First-principles data

PBEsol gives C diffusion along the coincidence interface of Cu(111) with N-terminated wurtzite AlN(000-1) (matched at 13:9 surface cells, rotated by 13.9°, AlN strained by -2.2% and -2.2%) (remark: the same calculation in r2SCAN missed its lab check; an idealized interface; the cell's two interfaces act on each other across the thin layer) an interstitial C E_m ∥ [1̄01] of 0.67 eV and an interstitial C E_m ∥ [12̄1] of 0.67 eV.
r²SCAN gives C GB diffusion in fcc Ir (along the Σ3(111)[11̄0] STGB) (remark: this method missed its lab check) an interstitial C E_m ∥ [11̄0] of 1.20 eV and an interstitial C E_m ∥ [112̄] of 1.20 eV.
RPBE predicts that C diffusion along the Σ13 (510)[001] symmetric tilt grain boundary in fcc Cu (remark: the same calculation in r2SCAN missed its lab check) has an interstitial C E_m ∥ [001] of 0.53 eV and an interstitial C E_m ∥ [15̄0] of 1.24 eV.
RPBE gives C diffusion along the coincidence interface of Cu(111) with Si-terminated 3C-SiC(111) (matched at 13:9 surface cells, rotated by 13.9°, SiC strained by -1.4% and -1.4%) (remark: the same calculation in r2SCAN missed its lab check; an idealized interface) an interstitial C E_m ∥ [1̄01] of 0.75 eV and an interstitial C E_m ∥ [12̄1] of 0.75 eV.